Relaxed structures from a DFT study of the reaction SiHI2* → SiI2* + H* on Si-terminated Mo3Si(110) precovered with 5.9 O per nm²

They can include metastable forms and reference structures, such as a clean host or a free molecule. Learned potentials proposed many of the starting structures, and made any amorphous part.

A slab (Mo48O8Si24), relaxed in rev-vdW-DF2 with the first 32 atoms held:
80
Lattice="11.9807 0 0 -3.9936 11.2955 0 0 0 22.5" pbc="T T F"
Si 5.99 0 6
Si 9.984 1.412 6
Si 1.997 2.824 6
Si 5.99 4.236 6
Si -1.997 5.648 6
Si 1.997 7.06 6
Si 5.99 8.472 6
Si -1.997 9.884 6
Mo 0.499 0.706 6.865
Mo 3.494 0.706 6.865
Mo -0.499 3.53 6.865
Mo 8.486 3.53 6.865
Mo 4.493 6.354 6.865
Mo 7.488 6.354 6.865
Mo 0.499 9.178 6.865
Mo 3.494 9.178 6.865
Mo 7.987 0.706 7.729
Mo 5.99 2.118 7.729
Mo 3.994 3.53 7.729
Mo 1.997 4.942 7.729
Mo 0 6.354 7.729
Mo -1.997 7.766 7.729
Mo 7.987 9.178 7.729
Mo 5.99 10.589 7.729
Mo 1.498 2.118 8.594
Mo 10.483 2.118 8.594
Mo 6.489 4.942 8.594
Mo 9.485 4.942 8.594
Mo 2.496 7.766 8.594
Mo 5.491 7.766 8.594
Mo -1.498 10.589 8.594
Mo 1.498 10.589 8.594
Si 0.024 -0.001 9.444
Si -0.003 4.232 9.422
Si -0.012 8.476 9.444
Si 3.984 1.403 9.459
Si 7.979 2.81 9.455
Si 4.006 5.678 9.465
Si 7.987 7.046 9.471
Si 3.997 9.88 9.464
Mo 9.491 0.628 10.289
Mo 5.455 3.464 10.348
Mo 2.558 3.587 10.308
Mo 1.462 6.276 10.303
Mo -1.436 6.399 10.302
Mo 6.556 9.226 10.336
Mo 6.559 0.737 10.383
Mo -2.532 9.089 10.389
Mo -0.025 2.192 11.126
Mo 9.93 3.507 11.142
Mo 1.921 9.162 11.141
Mo 1.92 0.781 11.168
Mo 7.976 4.955 11.181
Mo 5.971 6.407 11.199
Mo 3.943 7.83 11.183
Mo -0.07 10.62 11.16
Mo 4.398 2.081 12.126
Mo 0.44 4.897 12.088
Mo 3.484 5.063 12.105
Mo -0.455 7.772 12.112
Mo 4.489 10.606 12.132
Mo 7.488 10.703 12.142
Mo 7.524 1.988 12.245
Mo 8.575 7.717 12.264
Si 10.022 1.419 12.699
Si 2.026 2.958 12.714
Si 6.115 4.212 12.742
Si -1.974 5.588 12.687
Si 1.91 7.015 12.709
Si 6.086 8.442 12.723
Si -1.871 9.889 12.741
Si 1.958 11 12.815
O 4.464 0.283 13.233
O 4.565 8.783 13.247
O -2.74 11.193 13.23
O 5.169 5.481 13.25
O 7.258 0.306 13.637
O 5.971 2.782 13.578
O -1.844 8.498 13.641
O 7.382 8.976 13.607
